Simulation summary

We ran LDA on Ta2W3N5 [Cm] and found that its DOS within ~0.2 eV of E_F is 0.426 states/eV per atom.

We ran PBEsol on YC2 [#191] (constrained to the YB2 lattice) and found that its DOS within ~0.2 eV of E_F is 0.450 states/eV per atom and its average Fermi velocity is 6.611 10⁵ m/s.

We ran SCAN on TaMoS2Se2 [#156] and found that its DOS within ~0.2 eV of E_F is 0.413 states/eV per atom.

We ran SCAN on Mg2CuCd [#225] and found that its DOS within ~0.2 eV of E_F is 0.262 states/eV per atom and its average Fermi velocity is 12.83 10⁵ m/s.

We ran r2SCAN on B1 SiC and found that its DOS within ~0.2 eV of E_F is 0.134 states/eV per atom.

We ran LDA on beta-Pt2Si and found that its DOS within ~0.2 eV of E_F is 0.203 states/eV per atom.

When Ta3WMo2 [Amm2] (-1.5% uniaxial strain along [010]) is calculated with r2SCAN, the DOS within ~0.2 eV of E_F is 0.699 states/eV per atom, the E_strain is 2.904 meV per atom and the uniaxial tensile stress (negative in compression) is -3.228 GPa.

We ran r²SCAN+D3(BJ) on In2Al2N3Sb [P3m1] (-2% biaxial strain in the (0001) plane) and found that its DOS within ~0.2 eV of E_F is 0.114 states/eV per atom, its E_strain is 12.69 meV per atom and its direction-averaged in-plane stress σ_ip (positive for tension) is -6.306 GPa.

We ran r2SCAN on B2 CoAl [Pm-3m] (at 6 GPa) and found that its DOS within ~0.2 eV of E_F is 0.328 states/eV per atom and its average Fermi velocity is 3.044 10⁵ m/s.

When WAs2 [#139] is calculated with PBE+D3(BJ) (remark: doubtful: it relaxed to a cell whose proportions differ from the given one's by over 8%), the DOS within ~0.2 eV of E_F is 0.613 states/eV per atom, the average Fermi velocity is 5.390 10⁵ m/s, the elastic stiffness constant C11 is 193.3 GPa, the elastic stiffness constant C12 is 71.30 GPa, the elastic stiffness constant C13 is 88.53 GPa and the elastic stiffness constant C33 is 78.18 GPa.

We ran LDA on PtReSe4 [P3m1] (at 1.5 GPa) and found that its DOS within ~0.2 eV of E_F is 0.618 states/eV per atom, its DOS spin polarization near E_F is 60.53 % and its maximum spin magnetic moment on a single atom is 0.709 Bohr magnetons.

We ran PBEsol on WMoC [#156] (under uniaxial strain of -3% in the [1-100] direction) and found that its DOS within ~0.2 eV of E_F is 0.478 states/eV per atom, its average Fermi velocity is 6.572 10⁵ m/s, its E_strain is 15.97 meV per atom and its uniaxial tensile stress (negative in compression) is -13.09 GPa.

We ran PBE on YMn2Ge2C [P4/mmm] and found that its DOS within ~0.2 eV of E_F is 0.636 states/eV per atom, its DOS spin polarization near E_F is -21.95 % and its maximum spin magnetic moment on a single atom is 0.631 Bohr magnetons.

When BaMn2SnO6 [P4/mmm] (at 6 GPa) is calculated with LDA, the DOS within ~0.2 eV of E_F is 0.268 states/eV per atom, the DOS spin polarization near E_F is 34.92 % and the maximum spin magnetic moment on a single atom is 2.661 Bohr magnetons.

When ordered CoGe0.5Si0.5 [#123] is calculated with r2SCAN, the DOS within ~0.2 eV of E_F is 0.382 states/eV per atom, the average Fermi velocity is 4.736 10⁵ m/s, the DOS spin polarization near E_F is -21.18 % and the maximum spin magnetic moment on a single atom is 0.800 Bohr magnetons.

We ran r²SCAN+rVV10 on Ni2Al [#164] (under uniaxial strain of +1.5% in the [11-20] direction) and found that its DOS within ~0.2 eV of E_F is 0.542 states/eV per atom, its E_strain is 0.132 meV per atom and its uniaxial tensile stress (negative in compression) is 0.279 GPa.

When Cd3S2Te [#164] is calculated with r2SCAN, the DOS within ~0.2 eV of E_F is 0.149 states/eV per atom.

We ran PBE on Ti2CoCu [#123] and found that its DOS within ~0.2 eV of E_F is 1.206 states/eV per atom, its DOS spin polarization near E_F is 9.34 % and its maximum spin magnetic moment on a single atom is 0.796 Bohr magnetons.

We ran r2SCAN on fluorite-type LuH2 [Fm-3m] (-2% biaxial strain in the (001) plane) and found that its DOS within ~0.2 eV of E_F is 0.180 states/eV per atom, its average Fermi velocity is 7.708 10⁵ m/s, its E_strain is 5.121 meV per atom and its direction-averaged in-plane stress σ_ip (positive for tension) is -3.389 GPa.

We ran PBEsol on FeB-type TiSi [Pnma] (+2.4% uniaxial strain along [001], other dimensions held) and found that its DOS within ~0.2 eV of E_F is 0.328 states/eV per atom, its E_strain is 7.786 meV per atom and its uniaxial tensile stress (negative in compression) is 7.217 GPa.

We ran SCAN on ordered Hf0.25Zr0.5Ti0.25N [#12] and found that its DOS within ~0.2 eV of E_F is 0.364 states/eV per atom.

We ran LDA+SOC on Hg2BiBr [#166] (2 GPa) and found that its DOS within ~0.2 eV of E_F is 0.522 states/eV per atom and its average Fermi velocity is 4.457 10⁵ m/s.

When Bi2CrIrO6 [#99] is calculated with r²SCAN+rVV10 (remark: doubtful), the DOS within ~0.2 eV of E_F is 0.111 states/eV per atom and the DOS spin polarization near E_F is 42.80 %.

When CuZnSSe [#156] is calculated with WC, the DOS within ~0.2 eV of E_F is 0.481 states/eV per atom and the average Fermi velocity is 3.895 10⁵ m/s.

When Zr2TiPtSi4 [#6] ((100) biaxial strain, ε = +2%) is calculated with r2SCAN, the DOS within ~0.2 eV of E_F is 0.506 states/eV per atom, the E_strain is 6.179 meV per atom and the direction-averaged in-plane stress σ_ip (positive for tension) is 2.526 GPa.

When PtRuNi2Si4 [#6] is calculated with r2SCAN, the DOS within ~0.2 eV of E_F is 0.272 states/eV per atom.

We ran PBEsol on ScZrCo2In [#65] (2.5 GPa) and found that its DOS within ~0.2 eV of E_F is 0.979 states/eV per atom.

We ran PBEsol on ordered Hf0.5Zr0.5Ga3 [#107] and found that its DOS within ~0.2 eV of E_F is 0.235 states/eV per atom.

When La4InSnSi4 [P4/m] (on the lattice of La4InSnGe4) is calculated with PBE, the DOS within ~0.2 eV of E_F is 0.452 states/eV per atom, the Hill-averaged shear modulus G_H is 29.60 GPa, the E_VRH is 74.48 GPa, the elastic stiffness constant C11 is 71.01 GPa, the elastic stiffness constant C12 is 31.96 GPa and the elastic stiffness constant C13 is 40.47 GPa.

We ran LDA on 1T-TaS2 (under uniaxial strain of -0.5% in the [1-100] direction) and found that its DOS within ~0.2 eV of E_F is 0.467 states/eV per atom, its average Fermi velocity is 5.594 10⁵ m/s, its E_strain is 0.213 meV per atom and its uniaxial tensile stress (negative in compression) is -0.949 GPa.

When HfW2N3 [P-3m1] is calculated with vdW-DF-cx, the DOS within ~0.2 eV of E_F is 0.402 states/eV per atom.

We ran PBEsol on CoCuSi4 [#166] (biaxially strained by +4.5% in the (0001) plane, cell otherwise fixed) and found that its DOS within ~0.2 eV of E_F is 0.311 states/eV per atom, its E_strain is 51.48 meV per atom and its direction-averaged in-plane stress σ_ip (positive for tension) is 12.49 GPa.